Computed values

Task: estimate the HSE result for Li3YN2 (space group Ia-3).
Answer: computed electronic band gap 3.01 eV

Task: estimate the HSE result for ZnGaRhO4 (space group Imma) (temperature: 300).
Answer: phonon thermal conductivity along c at room temperature from Boltzmann transport calculations with the HSE06 hybrid functional 34.69 W m-1 K-1

Q: What does r2SCAN, with independent particles give for V3MoN4 (space group P-6m2)?
A: The film extinction coefficient at 365 nm is 3.15 and the 365 nm refractive index (RI) of the film is 3.53.

Q: What does GGA-PBEsol give for the (110) surface of In8GeO8 (space group Fm-3m)?
A: The workfunction is 4.51 eV.